Compound  System  Functional  Remark  Result
Pd_3 cluster adsorbed on W(110)  unreacted with the surface  RPBE  the same calculation in r2SCAN+rVV10 missed its lab check  energy of the heaped or upright form less the flat-lying form 2.37 eV
gaseous SiH2⁺  doublet, cation of: silylene  ωB97X-D3(BJ)  -  r(Si-H) (center to ligand) 1.486 Å; hydrogen–silicon–hydrogen angle 120 degrees
isolated Sr atom on a suspended pristine 1T-ZrS₂ monolayer  at the transition state for passing through  r²SCAN+rVV10  -  energy required to deform the sheet 5.23 eV
the gas-phase dissociative electron attachment e⁻ + HfI(NMe2) → Hf(NMe2) + I⁻  -  B2GP-PLYP-D3(BJ)//ωB97X-D3(BJ)  not checked against measurements  thermodynamic threshold energy at 0 K 0.93 eV
a-InGaZnO₄ model prepared by cooling at 3 K/ps  Zn atom (bonded to 4 O; 2.46 Å from the defect) at interstitial H (charge -1; as a hydroxyl; nearest metals Zn at 2.3 Å, Zn at 2.5 Å, In at 2.6 Å, In at 2.6 Å and Ga at 3.0 Å)  HSE06 on r²SCAN geometries  such values missed their lab check; a learned potential made the glass; it may ionize in a larger cell; metals trap two of the electrons, and in HSE06 such forms are almost never as stable as charge +1  electric quadrupole interaction constant C_Q(⁶⁷Zn) -23.6 MHz
Si–N bond-breaking reaction between NH₂O⁻ and a cluster mimicking silicon nitride (Si(NHSiH₃)₂(OH)-NHSiH₃) under aqueous conditions  3 further explicit waters, etchant at 1 mol/L, associative path  ωB97M-V/SMD//B3LYP-D4  this method missed its lab check  ΔE_elec of the product complex vs. separated reactants -93.2 kJ/mol
polar orthorhombic (Pca21) Hf₀.₅Zr₀.₅O₂ with Y on 3.12% of the cation sites and Ta on 3.12% of the cation sites  stress-free, one quasi-random Hf15Zr15YTaO64 cell, lowest unconstrained path found for polarization reversal in 32 formula units  HSE06 on r²SCAN+rVV10 geometries  -  computed band gap (at the transition state) 5.57 eV
orthorhombic Pca2_1 ZrO₂ doped with Ge on 3.12% of the cation sites, with uncompensated vacancies on 1.56% of the O sites  stress-free, one quasi-random Zr31GeO63 cell, single domain, axis 1 the long one and 3 along the polarization as counted from fluorite  DFT-LDA  not checked against measurements  elastic stiffness constant C44 82 GPa; elastic stiffness constant C55 87 GPa; elastic stiffness constant C66 117 GPa